We ran HSE06 on an O vacancy with added S near the interface of amorphous Al2O3 on amorphous InGa3Zn2O8 (0.3 Å into the amorphous InGa3Zn2O8 from interface 1) (remark: one site in one model; includes a wider rearrangement of the stack; a lower structure may be missing; the passivant doesn't stay bonded at the defect; an unsure charge correction; its depth differs with its charge; not checked against measurements) and found that its binding energy Eb referenced to an isolated S atom, positive for a bound state, for the Fermi level at the valence band maximum of amorphous InGa3Zn2O8 is 10.00 eV and its energy gain on capture of a free S atom (positive if bound), Fermi level at the centre of the a-InGa3Zn2O8 gap is 4.27 eV. We ran HISS on an O vacancy with added S near the interface of orthorhombic Hf0.5Zr0.5O2(100) on amorphous SiO2 (0.7 Å into the orthorhombic Hf0.5Zr0.5O2 from interface 1) (remark: one site in one model; a lower state of another sort isn't counted; the defect moves or rebonds away from this site; includes a wider rearrangement of the stack; not checked against measurements) and found that its binding energy (positive if bound) relative to a free S atom (Fermi level at the VBM of orthorhombic Hf0.5Zr0.5O2) is 11.06 eV. We ran r2SCAN on missing O atom with S added, near the boundary of amorphous HfO2 on amorphous SiO2 (1.2 Å into the a-HfO2 from interface 1) (remark: one site in one model; a nearby site is lower; a lower state of another sort isn't counted; a lower structure may be missing; the passivant doesn't stay bonded at the defect; includes a wider rearrangement of the stack; an unsure charge correction; not checked against measurements) and found that its binding energy Eb referenced to an isolated S atom, positive for a bound state, for the Fermi level at the valence band maximum of amorphous HfO2 is 7.22 eV. We ran r2SCAN on a near-interface V_As–S defect at Al2O3 on the cation-terminated In0.5Ga0.5As(001) surface (In0.5Ga0.5As side, 2.0 Å from interface 1, i.e. the upper (001) face of In0.5Ga0.5As with cation termination meeting Al2O3) (remark: one site in one model; includes a wider rearrangement of the stack; not checked against measurements) and found that its energy released on binding a free S atom, with the defect in charge state +1 both before and after is 5.30 eV, its energy released on binding a free S atom, with the defect in charge state 0 both before and after is 4.58 eV, its energy released on binding a free S atom, with the defect in charge state -1 both before and after is 3.94 eV, its binding energy of S in the p-type limit (EF at the In0.5Ga0.5As VBM, free-atom reference, positive if bound) is 5.30 eV, its energy gain on capture of a neutral S atom from vacuum (Fermi level at the centre of the In0.5Ga0.5As gap, positive if exothermic) is 5.30 eV and its binding energy with respect to free atomic sulfur for a Fermi level at the In0.5Ga0.5As conduction-band edge (positive means favourable) is 5.30 eV.